Simulation summary

Calculations on H trapped at a vacancy of Ti in TiSi2 in Cmcm (H next to 2 Si and 2 Ti) with DFT-r2SCAN yield a shortest H-Si distance of 1.82 Å, a shortest H-Ti distance of 1.96 Å, a distance of H from the nearest ideal Si site (an occupied one) of 1.78 Å and a distance of H from the nearest vacated Ti site of 1.9 Å.